Computed values

With DFT-PBE, we obtain for PbICl (No. 62) a magnetic moment of 0.0 μB/atom.
Calculations on CsCuO (No. 63) with DFT-r2SCAN yield a magnetic moment of 0.0 μB/atom.
With DFT-r2SCAN, we obtain for Li2PtAl (No. 225) a magnetic moment of 0.0 μB/atom.
With DFT-PBE, we obtain for Ni4Rh3Pt (No. 115) a magnetic moment of 0.4 μB/atom.